Computed values

Compound  Space group  Case  Functional  Remark  Huang Rhys factor (charge -2, from the geometry of charge -3)  Effective phonon energy (charge -2, along the -2/-3 configuration coordinate) [meV]  Effective phonon energy (charge -3, along the -2/-3 configuration coordinate) [meV]
cubic Y2O3  Ia-3  Sb substituting for Y, Y site, CN = 6 (O), d_avg = 2.28 Å, M = 0 μB (q = -2), 1 μB (q = -3)  HSE06 hybrid DFT  it has rearranged away from the named sites; one charge is never the lowest (negative U); one vibration describes it poorly; such values missed their lab check  96  18  17